[r2SCAN] Au (Fm-3m), interstitial H, another low site, H next to 3 Au, 1.73 Å from the nearest ideal Au site (remark: rough, from a coarse k-mesh): relaxation volume = 3.8 Å^3
[r2SCAN] GaAl₇N₈ (Cm), Sb substitutional on Al, an ordered alloy, on the 4b site with 4 N neighbours at a mean 1.89 Å: QTAIM charge of the Sb atom with the defect in the +2 charge state = 2.42 e, QTAIM charge of the Sb atom with the defect in the +1 charge state = 1.89 e, QTAIM charge of the Sb atom with the defect in the 0 charge state = 1.50 e, QTAIM charge of the Sb atom with the defect in the -1 charge state = 0.96 e, QTAIM charge of the Sb atom with the defect in the -2 charge state = 0.34 e
[r2SCAN] substitutional nitrogen impurity (N_O) in an amorphous oxide of In and Ga in the atomic ratio 1:1, at an O site originally bonded to In at 2.05 Å, In at 2.06 Å, In at 2.09 Å, Fermi level at the conduction band minimum, against ½N2 and ½O2 (remark: a learned potential made the glass; not checked against measurements, and a related check on crystals missed; one site in one model): formation energy in charge state +1 = 4.76 eV, formation energy in charge state -1 = 4.44 eV
[r2SCAN] wurtzite GaN with Sc on 25% of the cation sites, (0001) film at +3% biaxial strain, one quasi-random Ga36Sc12N48 cell, lowest unconstrained path found for polarization reversal in 48 formula units (remark: not checked against measurements): ferroelectric switching energy barrier = 72.7 meV per formula unit
[r2SCAN + T-matrix and Boltzmann transport] indium phosphide, interstitial Li, charge +1, no free-carrier scattering, 1e20 defects/cm³ (remark: this method missed its lab check on dopants that give free carriers; the defect's scattering is probably a little low): lattice thermal conductivity at room temperature with defect scattering from force-constant changes only (defect mass neglected) = 42.8 W m⁻¹ K⁻¹
[PBEsol ΔSCF on r2SCAN geometries] monoclinic hafnium oxide, Sn substitutional on Hf, charge 0, atom: O with 1 Sn at 2.11 Å and 3 Hf at 2.18 to 2.28 Å, 2.1 Å from the defect (remark: such values missed their lab check): O 1s core-level shift relative to the same site in the perfect crystal = 0.08 eV, ΔE_B(O 1s) relative to the perfect-crystal O site average = 0.31 eV
[r2SCAN+rVV10//rev-vdW-DF2] surface reaction SiHF₂(a) → SiHF(a) + F(a) on the Si termination of hexagonal MoSi₂(101̄1) (remark: not checked against measurements; the surface itself rearranges; a pose with a barely broken bond is lower): ΔE of reaction with adsorbates at infinite separation = -0.07 eV
[HISS] V_O near the a-HfO₂/a-InGaZnO₄ interface, 1.9 Å into the amorphous HfO2 from interface 1, total charge +2, reaction: H in the O vacancy + H on a nearby anion → the vacancy + H2 (remark: one path at one site in one model; the reactants have a lower arrangement; not checked against measurements): forward activation energy = 0.62 eV, reaction energy, ΔE = 0.10 eV
[r2SCAN-D4//ωB97X-D3(BJ)] Cl-atom loss on electron ionization of gaseous IrCl(CO)₃ (products: Ir(CO)₃⁺ + Cl + 2 e⁻) (remark: not checked against measurements): thermodynamic energy threshold E_thr at 0 K = 11.87 eV
[PBEsol on r2SCAN+rVV10 geometries] wurtzite-phase Al₀.₆₇Sc₀.₃₃N (0001) layer between two grounded Si-terminated CoSi₂ (111) contacts, 8 cation planes thick, ordered alloy with zigzag chains of the rarer cation, fluorite-type CoSi2 strained to fit the film, abrupt single-domain model, polarized from bottom to top, with one N moved from the film's outermost layer into the electrode at the bottom interface, one per 83 Å², neutral cell (remark: not checked against measurements; an electrode reconstructed): energy to remove that N from the film and insert it into the electrode = 2.64 eV
[CCSD(T)//ωB97X-D3(BJ)] ion-pair production in the gas phase (e + InH₂(NH₃) → NH₃⁺ + InH₂⁻ + e) (remark: not checked against measurements): thermodynamic energy threshold E_thr at 0 K = 9.31 eV
[r2SCAN] O-deficient site (V_O) with added S close to the a-Al₂O₃/a-InGaZn₄O₇ interface, 0.2 Å into the amorphous Al2O3 from interface 1 (remark: one site in one model; shallow levels aren't counted): equilibrium trap charge state with E_F at E_v of a-InGaZn₄O₇ = 2 e, stable defect charge for the Fermi level at the bottom of the conduction band of amorphous InGaZn₄O₇ = 0.00 e
[HISS] substitutional nitrogen impurity (N_O) in an amorphous oxide of Ga and Zn in the atomic ratio 1:5, at an O site originally bonded to Zn at 1.82 Å, Zn at 2.05 Å, Zn at 2.12 Å, Zn at 2.18 Å (remark: a learned potential made the glass; not checked against measurements, and a related check on crystals missed; one site in one model): O vacancy filling energy relative to ½N₂ (q = 0 empty, q = -1 filled, E_F at the CBM, negative if exothermic) = -0.23 eV, O vacancy filling energy relative to ½N₂ (q = +2 empty, q = -1 filled, E_F at the CBM, negative if exothermic) = -1.24 eV
[ωB97X-D3(BJ)] gaseous SiHBr2⁺, singlet, cation of: dibromosilyl radical: Si–H separation = 1.464 Å, centre-to-ligand Si–Br distance = 2.097 Å, bond angle ∠(Br–Si–Br) = 121 deg, θ(Br–Si–H) = 119 deg
[r2SCAN+rVV10] HNEtMe adsorbed on bare Ir(111), coverage 0.98 per nm², intact (remark: this method missed its lab check): E_slab+ads − E_slab − E_ads,free = -1.75 eV
[PBEsol] layered hexagonal (held flat) AlN with Sc on 41.7% of the cation sites, clamped to the wurtzite phase's (0001) plane at 0% biaxial strain, one quasi-random Al28Sc20N48 cell (remark: not checked against measurements): unit-cell dimension a = 3.318 Å, unit-cell parameter c = 4.453 Å
[HSE06] interstitial H near the interface of Hf0.5Zr0.5O2/SiO2 on Si(001), 6.5 Å into the Si from interface 1, the upper (001) face of Si against SiO2, bonded to 2 Si at charge +1, bonded to 1 Si at charge -1 (remark: one site in one model; shallow levels aren't counted; its depth differs with its charge): stable charge state at the Si VBM = 1 e, stable charge q with the Fermi energy at the bottom of the Si conduction band = -1 e
[PBEsol on r2SCAN geometries] Au_Ti substitutional defect in amorphous Ti₄₂Si₈N₅₀, mean over sites (remark: not checked against measurements; a learned potential made the glass): E_sub with μ_Au and μ_Ti set to the bulk elements = 3.87 eV
[r2SCAN] cobalt replacing aluminum at a Σ5 (310)[001] symmetrical tilt boundary in CsCl-structured NiAl, 1.29 solute atoms per nm² (remark: not checked against measurements): segregation energy at the most favourable site relative to the corresponding bulk NiAl site, negative if bound = -0.36 eV
[transition-state theory on r2SCAN+rVV10] bare TiN(100), reaction Mo(PhEt)2 → C16H19Mo* + H* (by C-H scission, on the surface's metal atoms; Mo(PhEt)2 = bis(ethylbenzene)molybdenum) at a full inhibitor layer of aniline (bound by aniline → C6H6N* + ½ H2; 4.5 per nm²), less one molecule per cell,, 1.78 nm² cell, gas at 10 Pa (remark: not checked against measurements; a structure isn't fully relaxed; other bonds change too; with estimated vibrations): log10 of the reaction probability at 250 °C = -14.0
[r2SCAN on HSE06 geometries] wurtzite GaN (P63mc), F on N's site, charge +1, spin 1/2, about Cs symmetry, nucleus: N with 4 Ga at 1.94 to 1.95 Å, 1.95 Å from the atom with the most spin (remark: this charge is never the stable one; in a test radical the isotropic part was over 25% off the all-electron value): isotropic hyperfine parameter A_iso of ¹⁴N = 33.8 MHz, ¹⁴N anisotropic hyperfine constant b (A∥ = a + 2b) = 3.35 MHz
[PBEsol ΔSCF on r2SCAN+rVV10 geometries] low-cristobalite SiO₂(101) with surface Si–CH₃ species at an areal density of 4.9 nm⁻², F atom (in C4F6; bonded to C; F-C 1.31 Å; one of 3 alike) of reacted hexafluorobutadiene (turned into C5H3F6 (with CH3 from the slab, on Si)), coverage 0.61 per nm² (remark: not checked against measurements; other products may be lower): F 1s core-level shift relative to F bonded to C in gas-phase C₄F₆ (heavy-atom neighbor at 1.31 Å) = -1.47 eV
[r2SCAN+rVV10] B1-phase GaN with In occupying 41.7% of cation sites, stress-free, one quasi-random Ga28In20N48 cell: average volume per cation = 22.24 Å^3
[r2SCAN+rVV10] O vacancy defect near the interface of an amorphous Al₂O₃ film with a β-Ga₂O₃(2̄01) substrate, 0.7 Å into the amorphous Al2O3 from interface 2, total charge 0, reaction: the O vacancy + H2 → 2 H on its cations (remark: one path at one site in one model; not checked against measurements): forward activation energy = 0.24 eV, activation energy of the reverse reaction = 1.76 eV, reaction energy, ΔE = -1.52 eV
[r2SCAN] amorphous phase of In-Ga-Zn-O with 1:4:1 cation stoichiometry, In atom (neighbours O at 2.03, 2.09, 2.10, 2.19 and 2.29 Å; nearest metal Zn at 3.12 Å; 4.39 Å from the defect) at an O vacancy (charge +1; the missing O was bonded to 3 Ga; nearest metals Ga at 1.8 Å, Ga at 2.4 Å, Ga at 2.8 Å, Ga at 2.9 Å and Ga at 3.1 Å) (remark: not checked against measurements; a learned potential made the glass; this method's Ga and In couplings were 30 to 70% too small in two measured radicals; the isotropic part lacks core polarization; this form is never the stable one in HSE06): A_iso(¹¹⁵In) = 66.0 MHz, smallest-magnitude eigenvalue of the In-115 hyperfine matrix = 62.8 MHz, principal hyperfine parameter A_ii of ¹¹⁵In (second largest in magnitude) = 63.5 MHz, strongest principal hyperfine coupling to the indium-115 nucleus = 71.6 MHz
[ωB97M-V//ωB97X-D3(BJ)] the reactant complex of the gas-phase addition MoO2(acac)2 + HCl → MoO(acac)2(OH)Cl, singlet; acac: acetylacetonate (remark: not checked against measurements): relative enthalpy ΔH at 298 K (isolated reactants taken as zero) = -29.7 kJ/mol
[r2SCAN+rVV10] freestanding (100)-oriented film of rocksalt AlN (Fm-3m, 5 cation layers thick), bare (remark: not checked against measurements): in-plane surface stress τ in the direction of the 2.85 Å cell vector (positive in tension) = 6.18 N/m, diagonal component of the surface stress tensor perpendicular to the 2.85 Å lattice vector (tension taken as positive) = 6.18 N/m, surface shear stress magnitude along the 2.85 Å cell vector = 0.00 N/m
[HSE06 on r2SCAN geometries] amorphous InGaZnO4 of low density (4.75 g/cm³), Ga atom (bonded to 5 O; to 4 O without the defect; 3.69 Å from the defect) at an O vacancy holding one H (charge -1; as H on metal; the missing O was bonded to 2 In and 1 Ga; nearest metals Ga at 1.9 Å, In at 2.0 Å, In at 2.2 Å, Zn at 3.3 Å and Zn at 3.4 Å) (remark: such values missed their lab check; a learned potential made the glass; the structure isn't a minimum in HSE06; metals trap two of the electrons, and in HSE06 such forms are almost never as stable as charge +1): ⁷¹Ga quadrupolar coupling constant C_Q = 9.2 MHz
[r2SCAN] S/W(110) (bcc) with one S adatom per cell, 114 Å² surface cell: mean W-S bond length between added atoms and substrate = 2.44 Å
[ωB97M-V//ωB97X-D3(BJ)] Cl-atom loss on electron ionization of gaseous WCl₄(OH) (products: WCl₃(OH)⁺ + Cl + 2 e⁻) (remark: not checked against measurements): thermodynamic energy threshold E_thr at 0 K = 10.87 eV
[PBEsol (partly with r2SCAN force constants) + T-matrix and Boltzmann transport] beta-Si3N4 (P63/m), interstitial O, neutral, 1e20 defects/cm³, averaged over directions (remark: the same calculation in r2SCAN missed its lab check; this method makes the pure crystal's conductivity far too high): lattice thermal conductivity κ_L at 200 K = 167 W m⁻¹ K⁻¹, lattice thermal conductivity κ_L at 400 K = 80.3 W m⁻¹ K⁻¹, lattice thermal conductivity κ_L at 600 K = 53.1 W m⁻¹ K⁻¹
[rev-vdW-DF2] pseudomorphic Os on Ni(111) (remark: the same calculation in r2SCAN+rVV10 missed its lab check on wetting): formation energy per atom of monolayer 1 relative to the unstrained bulk metal (negative = wetting) = 1.00 eV, Δγ for the first monolayer, bulk-metal reference = 3.02 J/m^2, first-layer binding energy per atom with respect to isolated gas-phase atoms (positive if bound) = 7.71 eV, subsurface burial energy of the first monolayer, per atom (negative if burial is favored) = 0.01 eV